Simulation summary

[DFT-HSE06] B20 RuSi, Ptᵢ center (remark: an unsure finite-size correction; a lower state may be missing; a charge may not be stable; this method missed its lab check on levels): zero-phonon line (ZPL) for electron capture at q = 0 = 0.39 eV, relaxation energy E_rel (electron capture, initial charge 0) = 0.08 eV, free-to-bound emission peak (radiative electron capture, initial q = 0) = 0.31 eV, emission FWHM at 300 K for electron capture in charge state 0 = 0.15 eV
[RPBE//rev-vdW-DF2] Nb(CH₃)₃Cl₂* → Nb(CH₃)₃Cl* + Cl* on H-precovered, Si-terminated NbSi₂(10-12) (9.8 H/nm²), 1.53 nm² cell (remark: the layer rearranges into a higher form than its reference, and a lower one may exist; the saddle has no imaginary mode on a rigid slab; the surface itself rearranges; the reactant is unbound in this method, so this means little): E_a from the adsorbed reactant = 0.41 eV